First-principles data

Task: estimate the r2SCAN result for the (0001) ZnB9N surface (R-3m, no. 166) (top layer Zn, then 3 B).
Answer: work function 4.74 eV